Computed values

| compound | symmetry | case | method | remark | result |
|---|---|---|---|---|---|
| wurtzite GaAs | P63mc | +1.5% biaxial strain in the (11-20) plane | DFT (LDA) | - | E_strained − E_unstrained 4.892 meV per atom; mean in-plane normal stress in the tension-positive convention 2.282 GPa |
| ordered SrTe0.75S0.25 | Pm-3m | +2% [001] uniaxial strain, lateral dimensions fixed | DFT (LDA) | - | E_strained − E_unstrained 3.442 meV per atom; σ (uniaxial, tension positive) 1.827 GPa |
| SrCaMgPAs | Cmc21 | ε_biax = +3.6% in the (100) plane, all other strains zero | PET-OMAD-S+D3(BJ) (machine-learned potential) | - | E_strained − E_unstrained 18.21 meV per atom; mean in-plane normal stress in the tension-positive convention 3.148 GPa |
| ordered In0.75Al0.25P0.75As0.25 | Cm | -1.2% (010) biaxial strain | CHGNet 0.3.0+D3(BJ) (machine-learned potential) | - | E_strained − E_unstrained 0.832 meV per atom; mean in-plane normal stress in the tension-positive convention -0.362 GPa |
| TiPdNiAl | P-6m2 | -2% (10-10) biaxial strain | PET-OMat-S (machine-learned potential) | - | E_strained − E_unstrained 9.356 meV per atom; mean in-plane normal stress in the tension-positive convention -5.144 GPa |
| rock-salt ZnO | Fm-3m | -0.5% uniaxial strain along [111] | rigid-ion Morse (force field) | - | E_strained − E_unstrained 0.215 meV per atom; σ (uniaxial, tension positive) -1.520 GPa |
| Ru2CuAl6 | C2/m | +2.4% [100] uniaxial strain, lateral dimensions fixed | SevenNet-l3i5 (machine-learned potential) | doubtful: it relaxed to a cell whose proportions differ from the given one's by over 8% | E_strained − E_unstrained 4.896 meV per atom; σ (uniaxial, tension positive) 4.502 GPa |
| HgZn3S3Te | R3m | +1.6% biaxial strain in the (0001) plane | N12 | - | E_strained − E_unstrained 3.309 meV per atom; mean in-plane normal stress in the tension-positive convention 1.654 GPa |
| zinc sulfide (ZnS) | P63mc | ε_biax = +3% in the (0001) plane, all other strains zero | Stillinger-Weber (force field) | - | E_strained − E_unstrained 17.15 meV per atom; mean in-plane normal stress in the tension-positive convention 4.574 GPa |
| vysotskite (palladium sulfide) | P42/m | uniaxial [100] strain of +2.4% | SevenNet-l3i5 (machine-learned potential) | - | E_strained − E_unstrained 1.924 meV per atom; σ (uniaxial, tension positive) 1.481 GPa |
| Ti2Sn | P63/mmc | shear strain of +1.2% between the [1-100] and [0001] directions | DFT-r2SCAN | - | E_strained − E_unstrained 0.467 meV per atom; shear stress σ_s 0.683 GPa |
| Ru3OsTe4Se4 | C2/m | uniaxial [100] strain of +1.5% | MACE-MPA-0 (machine-learned potential) | - | E_strained − E_unstrained 1.491 meV per atom; σ (uniaxial, tension positive) 1.478 GPa |
| ordered In0.25Al0.75P0.25As0.75 | Pmm2 | -2.4% [001] uniaxial strain, lateral dimensions fixed | DFT-PBEsol | - | E_strained − E_unstrained 4.379 meV per atom; σ (uniaxial, tension positive) -2.477 GPa |
| WGaP | C2 | +3% (001) biaxial strain | MACE-MPA-0 (machine-learned potential) | - | E_strained − E_unstrained 16.28 meV per atom; mean in-plane normal stress in the tension-positive convention 6.028 GPa |
| Co4PdCu | P-6 | +1.6% [11-20] uniaxial strain, lateral dimensions fixed | EAM (force field) | - | E_strained − E_unstrained 2.154 meV per atom; σ (uniaxial, tension positive) 3.560 GPa |
| lutetium (Lu) | P63/mmc | uniaxial [11-20] strain of +1.5% | SevenNet-l3i5 (machine-learned potential) | - | E_strained − E_unstrained 0.748 meV per atom; σ (uniaxial, tension positive) 0.527 GPa |